{"formula": "MoS3SeW", "sg": "No. 156", "case": "shear strain of +6.75% between the [1-100] and [11-20] directions", "xc": "GFN1-xTB (tight binding)", "calculated energy band gap [eV]": 1.29}
{"formula": "Fe2S3", "sg": "No. 167", "case": "-3% uniaxial deformation along [0001]", "xc": "DFT-PBE", "strain energy [meV/atom]": 5.544, "axial stress under uniaxial loading (tensile positive) [GPa]": -4.594}
{"formula": "Al8Cu2IrNi5", "sg": "No. 65", "case": "under biaxial strain of +1% in the (001) plane", "xc": "SevenNet-l3i5 (machine-learned potential)", "strain energy [meV/atom]": 1.755, "average in-plane normal stress (+ tensile, − compressive) [GPa]": 2.169}
{"formula": "Cs4Ge3S3", "sg": "No. 42", "case": "same cell size and shape as Cs4Si3S3", "xc": "DFT-PBEsol", "remark": "doubtful", "density of states N(E) averaged over approximately E_F ± 0.2 eV [states/eV per atom]": 0.268}